Simulation summary

We ran transition-state theory on rev-vdW-DF2//r²SCAN+rVV10 on the reaction MoCl5 → MoCl4* + Cl* at a full inhibitor layer of octylphosphonic acid (bound by OctPO3H2 → PC8H18O3* + ½ H2; 5.4 per nm²) on pristine W(110) (supercell area 1.48 nm², p_gas = 10 Pa) (remark: not checked against measurements; an inhibitor lifts off the surface, over an unknown barrier; each molecule is taken to wait as the bound ion; from a constrained structure, not a true saddle; includes a rearrangement of the surface; the adsorbed precursor is ionized, so this holds only at about one per cell; the inhibitors move aside, over an unknown barrier; the top may be a constrained point on the way into the layer; with estimated vibrations) and found that its Arrhenius activation energy of the reaction from the adsorbed state at 400 °C is 1.99 eV and its lg(k/s⁻¹) for the reaction starting from the adsorbed state, 400 °C is -3.6. When the reaction Ru(EtCp)2 → C14H17Ru* + H* (by C-H scission, on the surface's metal atoms; Ru(EtCp)2 = bis(ethylcyclopentadienyl)ruthenium) at a full inhibitor layer of (dimethylamino)trimethylsilane (bound by SiMe3(NMe2) → SiC5H14N* + ½ H2; 2.0 per nm²) on bare W2N(001) with the tetragonal β-Mo2N structure (1.46 nm² supercell) is calculated with rev-vdW-DF2//r²SCAN+rVV10 (remark: not checked against measurements; its electronic state is in doubt; the slab has a lower form), the ΔE, separated reactants → adsorbed products is 0.44 eV. When tetrakis(dimethylamido)hafnium adsorbed on a full inhibitor layer of (dimethylamino)trimethylsilane (bound by SiMe3(NMe2) + H* → SiC3H9* + C2H7N; 2.3 per nm²), less one molecule per cell, on hydroxylated rutile SnO2(110) with terminal and bridging OH at 4.7 and 4.7 per nm² respectively (1.29 nm² supercell) is calculated with rev-vdW-DF2//r²SCAN+rVV10 (remark: not checked against measurements; sensitive to the slab's thickness), the adsorption energy for molecular (undissociated) adsorption, negative if favourable is -1.00 eV. We ran transition-state theory on rev-vdW-DF2//r²SCAN+rVV10 on the reaction Hf(NMe2)4 → C8H23HfN4* + H* (by C-H scission; Hf(NMe2)4 = tetrakis(dimethylamido)hafnium) at a full inhibitor layer of butanethiol (bound by BuSH → C4H9S* + H*; 5.1 per nm²), less one molecule per cell, on bare TiSi2 (C54) (001) (supercell area 1.57 nm², p_gas = 10 Pa) (remark: not checked against measurements; an unconfirmed saddle; the slab has a lower form; with estimated vibrations) and found that its lg(k/s⁻¹) for the reaction starting from the adsorbed state, 250 °C is -12.6. When the reaction AlEt3 → AlEt2* + Et* (AlEt3 = triethylaluminium) at a full inhibitor layer of aniline (bound by aniline → C6H6N* + ½ H2; 5.4 per nm²), less one molecule per cell, on bare Cu(111) (1.48 nm² cell, gas at 10 Pa) is calculated with transition-state theory on rev-vdW-DF2//r²SCAN+rVV10 (remark: not checked against measurements; from a constrained structure, not a true saddle; with estimated vibrations), the lg(k/s⁻¹) for the reaction starting from the adsorbed state, 250 °C is -20.5. When the reaction [C4H12NSi]* + Hf(NMe2)4 → NMe2* + [C4H12NSi]Hf(NMe2)3* (Hf(NMe2)4 = tetrakis(dimethylamido)hafnium) at a full inhibitor layer of (dimethylamino)trimethylsilane (bound by SiMe3(NMe2) → SiC4H12N* + CH3*; 1.1 per nm²) on bare W-terminated (0001) WC (supercell area 0.88 nm², p_gas = 10 Pa) is calculated with transition-state theory on optB88-vdW//r²SCAN+rVV10 (remark: not checked against measurements; from a constrained structure, not a true saddle; with estimated vibrations), the lg(k/s⁻¹) for the reaction starting from the adsorbed state, 250 °C is -25.2. We ran transition-state theory on r²SCAN+rVV10 on SiH3Cl adsorbed on Si0.5Ge0.5(100)-(2×1), with one H on each dimer atom (1.22 nm² cell, gas at 10 Pa) (remark: not checked against measurements; one random arrangement of the alloy) and found that its log10 θeq of the intact molecule at 250 °C, neglecting reactions is -9.2. When the reaction O-H* + MoO2Cl2 → O-MoO2Cl* + HCl at a full inhibitor layer of acetylacetone (enol) (bound by Hacac + OH* → C5H7O2* + H2O; 2.8 per nm²), less one molecule per cell, on wurtzite CoO(0001) with 5.7 bridging OH per nm² (a model of native cobalt oxide) (supercell area 1.40 nm², p_gas = 10 Pa) is calculated with transition-state theory on r²SCAN+rVV10 (remark: not checked against measurements; other bonds change too; with estimated vibrations), the kB T² d ln k_des/dT for the gaseous product at 400 °C is 0.50 eV, the log10 of the product desorption prefactor in s⁻¹ (400 °C) is 16.3 and the base-10 logarithm of the product desorption rate constant in s⁻¹ at 400 °C is 12.5.